First-principles data

compound  case  theory  remark  result
gas-phase reaction Mo(N(CH3)2)4 → Mo(N(CH3)2)3(CH3N) + CH3  -  PBE0-D3(BJ)  not checked against measurements  reaction enthalpy at 298 K 178.4 kJ/mol; reaction entropy at 298 K and 1 bar 198 J/(mol K)
AlN (wurtzite), Ge content 12.5% of cation sites, compensating cation vacancies 4.17% of cation sites  σ = 0, single SQS configuration, Al₄₀Ge₆N₄₈  HSE  -  static permittivity perpendicular to c (at fixed strain) 8.06; static permittivity along c (at fixed strain) 9.65
Al₂O₃(0001) (α phase, clean surface)  surface Al atom (bonded to 3 O, and to N of the adsorbate; 0.3 Å above the adsorbate-free surface's top heavy atom) beside intact adsorbed pyridine, adsorbed at a surface density of 0.73 × 10¹⁴ per cm²  PBEsol ΔSCF on r2SCAN+rVV10 geometries  -  core-level Al 2p3/2 binding-energy shift (relative to the substrate's own line) -0.39 eV
gaseous ReBr3⁺  quartet, cation of: rhenium tribromide  ωB97X-D3(BJ)  -  zero-point energy 0.075 eV